{"formula": "CH₂CHCH on Si-terminated NiSi₂(111) with 7.8 O atoms per nm² preadsorbed", "case": "slab area 1.15 × 10⁻¹⁴ cm² per cell", "xc": "rev-vdW-DF2", "remark": "the surface itself rearranges; the layer rearranges into a lower form than its reference; the layer has a lower arrangement that the search missed; the search may have missed a lower arrangement of the layer; may include a further rebuilding of the surface", "d(C_ads–Si_surf), shortest [Å]": 1.90, "d(C_ads–Ni_surf), shortest [Å]": 2.14, "longest intra-adsorbate C-H bond length [Å]": 1.11, "longest C–C bond in the adsorbed species [Å]": 1.56}
{"formula": "CH₃CH(CH₃)NCCH₃ on the Ni/Si-terminated NiSi(010) surface (b < a < c setting)", "xc": "rev-vdW-DF2", "d(C_ads–Si_surf), shortest [Å]": 1.90, "d(N_ads–Si_surf), shortest [Å]": 1.89, "longest C–C bond in the adsorbed species [Å]": 1.53, "longest intra-adsorbate C-N bond length [Å]": 1.50}
{"formula": "Co/Si-terminated CoSi₂(110) with adsorbed CHCHN", "xc": "rev-vdW-DF2", "d(C_ads–Si_surf), shortest [Å]": 1.96, "d(C_ads–Co_surf), shortest [Å]": 2.01, "d(N_ads–Si_surf), shortest [Å]": 1.81, "intramolecular C–H bond length of the adsorbed species [Å]": 1.10, "C-C bond length of the adsorbed species [Å]": 1.43, "intramolecular C–N bond length of the adsorbed species [Å]": 1.33}